DFT results

the reaction CH3N(C)CH* → CH3NC* + CH* on Ni(111)
functional: optB88-vdW//rev-vdW-DF2
remark: the same calculation in rev-vdW-DF2 missed its lab check
energy barrier for the surface reaction from the adsorbed initial state: 0.42 eV

splitting of chemisorbed CH₃NH₂ into adsorbed CH₂NH₂ and a hydrogen adatom on Si-terminated CoSi₂(111)
functional: r²SCAN+rVV10//rev-vdW-DF2
remark: the same calculation in rev-vdW-DF2 missed its lab check
energy barrier for the surface reaction from the adsorbed initial state: 1.36 eV
TS energy vs. gas-phase reactant: -0.02 eV

the reaction CCHOH* → CCHO* + H* on Ru(0001)
functional: r²SCAN+rVV10//rev-vdW-DF2
remark: the same calculation in rev-vdW-DF2 missed its lab check
energy barrier for the surface reaction from the adsorbed initial state: 0.81 eV

Al–acac bond cleavage (Al(acac)* → Al* + acac*) on the Mo(110) facet, acac: acetylacetonate
functional: optB88-vdW//rev-vdW-DF2
remark: the same calculation in rev-vdW-DF2 missed its lab check; DFT didn't follow the whole path
energy barrier for the surface reaction from the adsorbed initial state: 0.61 eV

elementary step Ta(C₂H₄)(CH₃)₃Cl* + * → Ta(CH₃)₃Cl* + C₂H₄* on Al-terminated Al₃Ta(110)
functional: r²SCAN+rVV10//rev-vdW-DF2
remark: the same calculation in rev-vdW-DF2 missed its lab check; a lower path, on which other bonds change too, may exist
energy barrier for the surface reaction from the adsorbed initial state: 1.61 eV

decomposition of chemisorbed or physisorbed PF₂ to surface-bound PF and F on Ni/Si-terminated NiSi(111)
functional: rev-vdW-DF2
remark: this method missed its lab check; the surface itself rearranges
energy barrier for the surface reaction from the adsorbed initial state: 0.41 eV

fragmentation of surface-bound MoO₂(HBr)(NH) into surface-bound MoO₂(NH) and HBr on the (001) face of beta-Mo₂N terminated by molybdenum and nitrogen
functional: RPBE//rev-vdW-DF2
remark: only an estimate, as no saddle converged
energy barrier for the surface reaction from the adsorbed initial state: 0.57 eV

splitting of chemisorbed CH₃C(CH₃)N into adsorbed CH₃C(CH₂)N and a hydrogen adatom on Si-terminated NiSi₂(111)
functional: rev-vdW-DF2
remark: this method missed its lab check
energy barrier for the surface reaction from the adsorbed initial state: 1.11 eV